Computed values

Calculations on orthorhombic Al3Ga5Sb4As4 (space group Amm2, No. 38) (uniaxial strain ε = +3% along [100]) with r2SCAN yield a min. optical phonon freq. at Γ (imag. as negative) of 53.80 cm^-1. With PBEsol, we obtain for cubic AlGaCuRu (space group F-43m, No. 216) a min. optical phonon freq. at Γ (imag. as negative) of 141.2 cm^-1. Calculations on YNbO4 (space group C2/m) with PET-OMat-S+D3(BJ) (machine-learned potential) (remark: without LO-TO splitting) yield a highest optical phonon frequency at Γ of 838 cm^-1. As measured, YNbO4 (M fergusonite (monoclinic), C2/c) has a highest zone-centre phonon of 815 cm⁻¹ (powder, Raman-active modes only, Raman spectroscopy). With r2SCAN, we obtain for rhombohedral Ba4As2HBr (space group R-3m, No. 166) ((0001) plane strained biaxially by +3%) a calculated direct gap E_g,dir of 1.650 eV. Calculations on ScLiGaAl (space group Pmmm) with RPA@r²SCAN yield an E_form of -0.4 eV atom⁻¹. Calculations on trigonal SnSrF6 (space group P312, No. 149) with LDA (remark: doubtful: it includes the strain energy of another functional's geometry) yield an E_form of -3.3 eV atom⁻¹. Calculations on hexagonal Ru2Nb (space group P-6m2, No. 187) with vdW-DF3-opt2 yield an average volume per atom of 15 Å3/atom. With r²SCAN+D4, we obtain for Cs3SbS3 (space group R3m) (remark: without LO-TO splitting) a highest optical phonon frequency at Γ of 338 cm^-1. Calculations on LaIrSiN (space group P4/nmm) with r2SCAN yield a calculated electronic band gap of 0.0 eV. With GAM, we obtain for triclinic CrBr2Cl (space group P1, No. 1) (remark: doubtful) a hole eff. mass (directional harmonic avg.) of 2.680 m_0. With r2SCAN, we obtain for Rh2O3(II)-type alumina a mean electronic dielectric constant ε_∞ of 3.184 and an orientationally averaged refractive index in the long-wavelength limit of 1.784. Measurements on Al2O3 (phase not stated) find an electronic permittivity of 3.1 (square of refractive index) and a refractive index of 1.768 (single crystal, at 589.3 nm, 300 K). Calculations on H3BOF4 (space group P-1) (at 1.5 GPa) with DD-r²SCANH yield a calculated electronic band gap of 14.8 eV. Calculations on tetragonal HgCa2P2 (space group I4/mmm, No. 139) with PBEsol (remark: without LO-TO splitting) yield a highest optical phonon frequency at Γ of 352 cm^-1. Calculations on NaAuSe2 (space group C2/m) with vdW-DF (remark: doubtful: it relaxed to a cell whose proportions differ from the given one's by over 8%) yield a min. optical phonon freq. at Γ (imag. as negative) of 75.49 cm^-1. With rVV10, we obtain for trigonal PtSn3S6Se2 (space group P3m1, No. 156) a bulk modulus K of 39 GPa. Calculations on hexagonal Zn3Cu2La (space group P6/mmm, No. 191) with SOGGA yield an average DOS within approximately ±0.2 eV of the Fermi level of 0.476 states/eV per atom.